Calculated properties

- B2Ir2La (Fddd, #70): Eliashberg theory (on r2SCAN's linear response, with PBEsol's spin-orbit correction) ξ0 (clean limit, r2SCAN + any SOC correction) 184 nm, λ⟨ω²⟩ (r2SCAN, with any SOC correction) 440 meV², ωln 14.7 meV
- Gd3NOSe2 (C2/m, #12): r²SCAN (remark: the magnetic order is undecided) magnetization M 0.00 μ_B/atom